Calculated properties

K2ZnGeS4 (space group I-4) was studied in r²SCAN+rVV10, where its conduction-band effective mass equals 0.48 m₀.

tetragonal Cu₅Al₂Si (space group I4/mmm) was studied in r2SCAN meta-GGA, where its width of the hyperbolic frequency range equals 0.00 eV and its average imaginary part of the interband relative permittivity (800–2500 nm) equals 35.

PbSn2As2 (space group R-3m) was studied in r²SCAN+rVV10, where its width of the hyperbolic frequency range equals 0.00 eV and its average imaginary part of the interband relative permittivity (800–2500 nm) equals 44.

orthorhombic Sc₃Ga (space group Immm) was studied in r2SCAN meta-GGA, where its average imaginary part of the interband relative permittivity (800–2500 nm) equals 31.